Computed values

Task: estimate the HSE06 hybrid DFT result for Al₃Co₂Ni₃ (#6) (on the lattice of Co2Pd3Ni3).
Answer: DOS near EF (about ±0.2 eV) 0.238 states/eV per atom, electron spin polarization in an energy window around EF 17.83 % and largest local magnetic moment (spin contribution) 1.896 μB

Task: estimate the MS0 result for tetragonal zircon BiVO4 (I41/amd).
Answer: ΔHf -2.04 eV atom⁻¹

Q: What does optPBE-vdW give for BaKMo₆Se₆ (#174) (on the lattice of KBaMo6Te6)?
A: The calculated band gap is 0.00 eV.

Q: What does PBE0-1/3 give for GaInPSb (#156)?
A: The calculated direct gap Eg,dir is 1.814 eV.

Task: estimate the HSEsol result for HgNiPt₄ (#123).
Answer: magnetic moment per atom 0.31 μB per atom

Q: What does HSE06 hybrid DFT give for BaHg₄Sr₂ (#71) (-1.5% biaxial strain in the (001) plane)?
A: The DOS near EF (about ±0.2 eV) is 0.681 states/eV per atom, the strain-induced change in total energy is 1.658 meV/atom and the half-trace of the in-plane stress tensor (compression negative) is -0.498 GPa.

Q: What does r2SCAN meta-GGA give for CoNbRu₂ (#25)?
A: The atomic volume is 13.6 A^3/atom.

Q: What does DFT-LDA give for CaGaPbPt₂ (#129) (-2.4% biaxial strain in the (001) plane, other dimensions held)?
A: The DOS near EF (about ±0.2 eV) is 0.469 states/eV per atom.

Q: What does r2SCAN meta-GGA give for Cd₂GeP₄Si (#82)?
A: The calculated band gap is 1.63 eV.

Task: estimate the r2SCAN+rVV10 result for Nb₂SSe₉Sn₃ (#156).
Answer: atomic volume 24.3 A^3/atom

Task: estimate the r2SCAN meta-GGA result for Y4Ni4Ga (C2/m).
Answer: compression modulus 90 GPa

Q: What does DFT (PBEsol) give for Mn₅Ni₂PdPt₂ (#123)?
A: The ΔHf is -0.09 eV atom⁻¹.